cubic ZnS (F-43m) with I on 3.12% of the S sites (8.0×10²⁰ cm⁻³), periodic array of neutral dopants, at the undoped r2SCAN lattice, no spin-orbit coupling | DFT (r2SCAN) (remark: not checked against measurements; the sampled k-points may miss some valleys) | height of the Fermi level above the conduction band bottom 0.983 eV
MgZnO2 (Pmc21) with Nb on 3.12% of the Mg sites (6.6×10²⁰ cm⁻³), ordered alloy, periodic array of neutral dopants, at the undoped r2SCAN lattice, no spin-orbit coupling | LAK on r²SCAN geometries (remark: not checked against measurements) | height of the Fermi level above the conduction band bottom 0.732 eV
Ge-doped GaSb (F-43m, 6.25% of Ga sites substituted, 1.1×10²¹ cm⁻³), neutral dopants in a periodic supercell, lattice constants fixed at the undoped r2SCAN+rVV10 values, without SOC | HSE06 on r²SCAN geometries (remark: not checked against measurements) | EF − EC (rigid-band approximation, undoped host at the same electron concentration) 0.633 eV | density of states at the Fermi energy for a rigid-band model of the pristine host with equal electron density 6.3e+21 per eV per cm³
R3m InGaZnO4 with 25% of the Zn atoms replaced by Sb (3.1×10²¹ cm⁻³), crystal with distinct Ga and Zn layers, neutral supercell doping, frozen undoped r2SCAN lattice, site point group 1, scalar-relativistic (no SOC) | LAK on r²SCAN geometries (remark: not checked against measurements; the host is distorted throughout the cell; another form is close in energy, and other methods may prefer it; the Fermi level is uncertain) | height of the Fermi level above the conduction band bottom 1.245 eV
Fd-3m diamond containing 2.8×10²¹ cm⁻³ of substitutional Sb (1.56% of all C sites), neutral dopants on a regular lattice, r2SCAN cell of the dopant-free crystal, SOC off | LAK on r²SCAN geometries (remark: not checked against measurements) | EF − EC (rigid-band approximation, undoped host at the same electron concentration) 0.411 eV | density of states at the Fermi energy for a rigid-band model of the pristine host with equal electron density 1.1e+22 per eV per cm³
α-phase Ga2O3 (R-3c) where Ce occupies 1.56% of the Ga sites, dopant density 6.5 × 10²⁰ cm⁻³, neutral dopants on a regular lattice, r2SCAN cell of the dopant-free crystal, SOC off | DFT (r2SCAN) (remark: not checked against measurements; dopant states pin the Fermi level, so the carrier count is an estimate) | EF − EC (rigid-band approximation, undoped host at the same electron concentration) 0.394 eV | density of states at the Fermi energy for a rigid-band model of the pristine host with equal electron density 6.7e+20 per eV per cm³
AlAs:S (F-43m, N_S = 6.8×10²⁰ cm⁻³, 3.12% of As sites), neutral dopants on a regular lattice, r2SCAN cell of the dopant-free crystal, SOC off | TASK on r²SCAN geometries (remark: not checked against measurements) | height of the Fermi level above the conduction band bottom 0.347 eV
Ce-substituted Zn2SnO4 (P4122) (3.12% Zn-site substitution, [Ce] = 7.7×10²⁰ cm⁻³), periodic supercell, dopant charge state q = 0, site next to 4 O, undoped r2SCAN cell parameters, SOC not included | TASK on r²SCAN geometries (remark: not checked against measurements; the relaxation didn't fully converge; the Fermi level is uncertain) | height of the Fermi level above the conduction band bottom 0.864 eV
2H-WS2 (P63/mmc) with I on 6.25% of the S sites (2.3×10²¹ cm⁻³), bulk layered crystal, periodic array of neutral dopants, at the undoped r2SCAN+rVV10 lattice, no spin-orbit coupling | r²SCAN on r²SCAN+rVV10 geometries (remark: not checked against measurements; the sampled k-points may miss some valleys) | EF relative to the CB edge (undoped host, equal number of excess electrons, jellium countercharge) 0.271 eV
orthorhombic Pmc2₁ MgZnO2 with Nb at 2.6×10²¹ cm⁻³ on 12.5% of Mg sites, ordered alloy, periodic dopants in charge state q = 0, undoped lattice parameters from r2SCAN, w/o SOC | TASK on r²SCAN geometries (remark: not checked against measurements) | height of the Fermi level above the conduction band bottom 1.474 eV
InSb:Si (F-43m, N_Si = 9.0×10²⁰ cm⁻³, 6.25% of In sites), neutral dopants in a periodic supercell, lattice constants fixed at the undoped r2SCAN+rVV10 values, without SOC | TASK on r²SCAN geometries (remark: not checked against measurements) | EF − EC (rigid-band approximation, undoped host at the same electron concentration) 1.122 eV | density of states at the Fermi energy for a rigid-band model of the pristine host with equal electron density 4.5e+21 per eV per cm³
R3m InGaZnO4 with 11.1% of the Zn atoms replaced by Y (1.4×10²¹ cm⁻³), Ga/Zn layer-ordered crystal, periodic neutral dopants, pristine r2SCAN cell, no SOC | DFT (r2SCAN) (remark: not checked against measurements) | EF relative to the CB edge (undoped host, equal number of excess electrons, jellium countercharge) 1.344 eV
Si-doped BAs (F-43m, 6.25% of B sites substituted, 2.3×10²¹ cm⁻³), neutral dopants on a regular lattice, r2SCAN cell of the dopant-free crystal, SOC off | DFT (r2SCAN) (remark: not checked against measurements; the Fermi level is uncertain) | height of the Fermi level above the conduction band bottom 0.443 eV
P3̅m1 HfS2 with Cl at 1.7×10²¹ cm⁻³ on 5.56% of S sites, periodically doped bulk layered solid, neutral dopants, cell held at the pristine r2SCAN+rVV10 size and shape, no spin-orbit interaction | HSE06 on r²SCAN+rVV10 geometries (remark: not checked against measurements) | EF − EC (rigid-band approximation, undoped host at the same electron concentration) 0.187 eV | density of states at the Fermi energy for a rigid-band model of the pristine host with equal electron density 1.5e+22 per eV per cm³
α-phase Ga2O3 (R-3c) where Sn occupies 1.56% of the Ga sites, dopant density 6.5 × 10²⁰ cm⁻³, neutral dopants on a regular lattice, r2SCAN cell of the dopant-free crystal, SOC off | TASK on r²SCAN geometries (remark: not checked against measurements) | height of the Fermi level above the conduction band bottom 0.798 eV
anatase TiO2 (I41/amd) with Sb on 6.25% of the Ti sites (1.8×10²¹ cm⁻³), periodic array of neutral dopants, at the undoped r2SCAN lattice, no spin-orbit coupling | LAK on r²SCAN geometries (remark: not checked against measurements) | EF − EC (rigid-band approximation, undoped host at the same electron concentration) 0.437 eV | density of states at the Fermi energy for a rigid-band model of the pristine host with equal electron density 8.8e+21 per eV per cm³